Computed values

CuO (111) surface, no adsorbates (in-plane supercell area: 1.39 nm2) was studied in r2SCAN+rVV10 (remark: a lower magnetic state may exist; r2SCAN+rVV10 distorts this crystal's cell), where its highest occupied energy level of the slab with respect to vacuum equals -5.41 eV and its E_LUMO − E_vac of the slab equals -5.01 eV.